First-principles data

Within r²SCAN, Ti3CoIr2GaAl2 [Amm2] is found to have a calculated band gap of 0.00 eV.
Within r2SCAN+rVV10, K6OSe2 [P-3m1, trigonal] is found to have a hole mass (in the ab plane) of 10 m_e and a hole mass (along c) of 7.8 m_e.